compound & space group & system & functional & remark & net spin moment [Bohr magnetons per atom] \\
\hline
Pt$_{7}$V$_{6}$ & #166 & - & optB86b-vdW+SOC & - & 0.27 \\
Ti$_{2}$VSi$_{2}$C$_{5}$ & #156 & +3% biaxial strain in the (11-20) plane, other dimensions held & AM05 & - & 0.05 \\
CrCo7 & P4/mmm & - & PBEsol+SOC & doubtful & 0.95 \\
Mn4Pd8MgGaBi2 & C2/m & - & DFT-PBEsol & - & 1.08 \\
ErKO$_{2}$ & #166 & +1.6% uniaxial strain along [0001] & DFT (LDA) & - & 0.75 \\
Hf$_{2}$CuZnO$_{6}$ & #146 & - & rMS-RPBEl & - & 0.10 \\
VTaSi$_{6}$C$_{8}$ & #6 & +1.5% uniaxial strain along [100] & DFT-PBEsol & - & 0.04 \\
Co$_{8}$WTiTa$_{2}$ & #115 & at 6 GPa & DFT (LDA) & - & 0.02 \\
PtCoMn$_{2}$ & #65 & on the lattice of Mn2CoNi & DFT (LDA) & doubtful & 0.00 \\
NiPt$_{6}$Fe & #123 & - & PBEsol+SOC & - & 0.58 \\
FePt2Ni & P4/mmm & -0.75% biaxial strain in the (001) plane & rMS-RPBEl & - & 1.26 \\
PdCo$_{2}$Ni & #156 & - & rMS-RPBEl & - & 1.11 \\
Mn$_{4}$TiSc & #123 & - & SOGGA & - & 0.25 \\
CeBiO2Te & P21/m & - & DFT-HSE06 & - & 0.20 \\
Al$_{3}$Ag$_{3}$Co$_{2}$ & #123 & at 7.5 GPa & DFT (LDA) & - & 0.04 \\
GaFe$_{8}$N$_{4}$ & #87 & - & DFT-PBEsol & - & 0.44 \\